At the r2SCAN level, a (001)-oriented tetragonal MgTi4Mn2 surface in I4/mmm, no. 139 shows a specific surface energy of 1.26 J/m^2.
At the PBEsol level, tetragonal La3Cr2N6 in I4/mmm, no. 139 shows a rigidity modulus of 83 GPa and a Young's modulus of 216 GPa.
At the r²SCAN+rVV10 level, monoclinic BiSe2 in C2/m, no. 12 shows a rigidity modulus of 16 GPa and a Young's modulus of 40 GPa.
At the r2SCAN level, BaRhI6 in P-1 (no spin) shows an atomic volume of 42.4 Å3/atom.